Task: estimate the r2SCAN with independent particles and HSE06's gap result for KLaS2 (potassium lanthanum sulfide) [R-3m] (gap: HSE06, wavelength: 589, thickness: 500).
Answer: spread of the onset of absorption between polarisations 0.05 eV, absorption coefficient at 589 nm 0.00 per μm, limiting solar efficiency of a film 500 nm thick 0.2 %, electronic permittivity by independent particles 4.48 and Abbe number 15.1

Task: estimate the r2SCAN+U with independent particles and HSE06's gap result for Mg3NiO4 [Pm-3m] (gap: HSE06, wavelength: 589, thickness: 500).
Answer: spread of the onset of absorption between polarisations 0.00 eV, absorption coefficient at 589 nm 0.00 per μm, limiting solar efficiency of a film 500 nm thick 0.0 %, electronic permittivity by independent particles 3.31 and Abbe number 38.9

Q: What does r2SCAN with independent particles and HSE06's gap give for ZrSnO4 [Cmmm] (gap: HSE06, wavelength: 589, thickness: 500)?
A: The spread of the onset of absorption between polarisations is 1.03 eV, the absorption coefficient at 589 nm is 0.00 per μm, the limiting solar efficiency of a film 500 nm thick is 0.0 %, the electronic permittivity by independent particles is 3.97 and the Abbe number is 38.2.

Q: What does r2SCAN with independent particles and HSE06's gap give for AgZn2BO4 [I-42m] (gap: HSE06, wavelength: 589, thickness: 500)?
A: The spread of the onset of absorption between polarisations is 0.14 eV, the absorption coefficient at 589 nm is 0.00 per μm, the limiting solar efficiency of a film 500 nm thick is 2.2 % and the electronic permittivity by independent particles is 3.89.

Task: estimate the r2SCAN with independent particles and HSE06's gap result for CuAu-ordered GaAs0.5P0.5 (gap: HSE06, wavelength: 589, thickness: 500).
Answer: spread of the onset of absorption between polarisations 0.03 eV, absorption coefficient at 589 nm 1.56 per μm, limiting solar efficiency of a film 500 nm thick 19.7 % and electronic permittivity by independent particles 9.67

Task: estimate the r2SCAN+U with independent particles and HSE06's gap result for CaFe3Ti4O12 [Im-3] (gap: HSE06, wavelength: 589, thickness: 500).
Answer: spread of the onset of absorption between polarisations 0.00 eV, absorption coefficient at 589 nm 0.01 per μm, limiting solar efficiency of a film 500 nm thick 13.7 % and electronic permittivity by independent particles 5.90